DFT-PBEsol run on tetragonal Ge1 Mg2 P4 Si1 [I-4], at 10 GPa finished: volume = 18 Å³ per atom